Simulation summary

At the transition-state theory on optB88-vdW//r2SCAN+rVV10 level, the reaction HfCl4 → HfCl3* + Cl* at a full inhibitor layer of iodoethane (bound by EtI → C2H4* + I* + ½ H2; 2.5 per nm²), less one molecule per cell, on bare Ru(0001) surface (1.57 nm² cell, gas at 10 Pa) (remark: not checked against measurements; from a constrained structure, not a true saddle; with estimated vibrations) shows an Arrhenius activation energy of the reaction from the adsorbed state at 250 °C of 0.50 eV, a log10(k/s⁻¹) from the adsorbed state at 250 °C of 8.3, a log10(k_rev/s⁻¹) at 250 °C of 9.3 and a log10(r_fwd / s⁻¹) per site at 250 °C, reverse reaction neglected of 4.1.

At the transition-state theory on optB88-vdW//r2SCAN+rVV10 level, the reaction Ru(PhEt)(Et-chd) → Ru(PhEt)* + Et-chd (with further changes of bonds; Ru(PhEt)(Et-chd) = (1-ethyl-1,4-cyclohexadiene)(ethylbenzene)ruthenium) on amorphous SiO₂ surface bearing 4.1 OH groups per nm² (1.45 nm² cell, gas at 10 Pa) (remark: r2SCAN+rVV10 missed its lab check on sticking probabilities; a higher saddle may lie on the way; a lower path may exist; one patch of a glass that a learned potential made; other bonds change too; the adsorbed and transition states count from slightly different forms of the surface; the products lie above the transition state; the slab has a lower form) shows an Arrhenius activation energy of the reaction from the adsorbed state at 250 °C of 1.38 eV and a log10(k/s⁻¹) from the adsorbed state at 250 °C of -0.6.

At the transition-state theory on optB88-vdW//r2SCAN+rVV10 level, the reaction O-H* + MoO2Cl2 → O-MoO2Cl* + HCl at a full inhibitor layer of CF3COOH (bound by CF3COOH + OH* → C2O2F3* + H2O; 3.6 per nm²) on amorphous Al₂O₃ surface bearing 7.2 OH groups per nm² (1.11 nm² cell, gas at 10 Pa) (remark: not checked against measurements; an unconfirmed saddle; one patch of a glass that a learned potential made; the slab has a lower form; with estimated vibrations) shows an Arrhenius activation energy of the reaction from the adsorbed state at 400 °C of 1.47 eV, a log10(k/s⁻¹) from the adsorbed state at 400 °C of 2.2 and a log10 of the reactive sticking coefficient at 400 °C of -9.6.

At the transition-state theory on r2SCAN+rVV10 level, the reaction Ta(NMe2)5 → Ta(NMe2)4* + NMe2* (Ta(NMe2)5 = pentakis(dimethylamido)tantalum) at a full inhibitor layer of acetylacetone (enol) (bound by Hacac → C5H7O2* + ½ H2; 2.7 per nm²), less one molecule per cell, on bare W(110) surface (1.48 nm² cell, gas at 10 Pa) (remark: not checked against measurements; with estimated vibrations) shows an Arrhenius activation energy of the reaction from the adsorbed state at 250 °C of 1.29 eV, a log10(A / s⁻¹) for the reaction from the adsorbed state at 250 °C of 9.6, a log10(k/s⁻¹) from the adsorbed state at 250 °C of -2.8 and a log10(r_fwd / s⁻¹) per site at 250 °C, reverse reaction neglected of -8.8.

At the transition-state theory on ωB97M-V//r2SCAN+rVV10 level, the reaction phenol → OPh* + H* (by O-H scission, opening one of the surface's Si-N bonds) on NH₂/NH-terminated amorphous Si₃N₄ (4.3 NH₂/nm², 4.3 NH/nm²) (1.16 nm² cell, gas at 10 Pa) (remark: r2SCAN+rVV10 missed its lab check on sticking probabilities; its edge-sharing tetrahedra may be unusually reactive; one patch of a glass that a learned potential made; the slab has a lower form) shows an Arrhenius activation energy of the reaction from the adsorbed state at 250 °C of 1.27 eV, a log10(k/s⁻¹) from the adsorbed state at 250 °C of 0.5, a log10(k_rev/s⁻¹) at 250 °C of -3.2 and a log10(r_fwd / s⁻¹) per site at 250 °C, reverse reaction neglected of -3.3.

According to transition-state theory on HSE06-D3(BJ)//r2SCAN+rVV10, the reaction [C6H5S]* + HfCl4 → Cl* + [C6H5S]HfCl3 at a full inhibitor layer of benzenethiol (bound by PhSH + OH* → C6H5S* + H2O; 4.2 per nm²), less one molecule per cell, on amorphous HfO2 with 6.7 OH per nm² (1.19 nm² cell, gas at 10 Pa) (remark: not checked against measurements; from a constrained structure, not a true saddle; one patch of a glass that a learned potential made; the products lie above the transition state; with estimated vibrations) has an Arrhenius activation energy of the reaction from the adsorbed state at 250 °C of 0.80 eV, a log10(k/s⁻¹) from the adsorbed state at 250 °C of 5.4 and a log10 of the reactive sticking coefficient at 250 °C of -0.9.

According to transition-state theory on optB88-vdW//r2SCAN+rVV10, the reaction Ru(EtCp)2 → C14H17Ru* + H* (by C-H scission, on the surface's metal atoms; Ru(EtCp)2 = bis(ethylcyclopentadienyl)ruthenium) at a full inhibitor layer of hexanethiol (bound by HexSH → C6H13S* + ½ H2; 5.6 per nm²), less one molecule per cell, on pristine (100) surface of TiN (1.78 nm² cell, gas at 10 Pa) (remark: not checked against measurements; from a constrained structure, not a true saddle; with estimated vibrations) has an Arrhenius activation energy of the reaction from the adsorbed state at 250 °C of 3.17 eV, a log10(k/s⁻¹) from the adsorbed state at 250 °C of -17.1 and a log10 of the reactive sticking coefficient at 250 °C of -27.8.